| Compound | Case | Method | Remark | Electronic energy of the intermediate relative to the separated reactants (adduct) [kJ/mol] |
|---|---|---|---|---|
| rupture of the Si–Si bond in SiH(SiH3)(OH)-SiH3 (a cluster representing silicon) on acid hydrolysis with H3O⁺ in aqueous medium | associative attack at 1 molar etchant, with 3 more water molecules included explicitly | ωB97M-V/SMD//B3LYP-D4 | this method missed its lab check; a structure keeps a stray imaginary mode; probably too high, as the hydronium must stay beside the bond | -12.8 |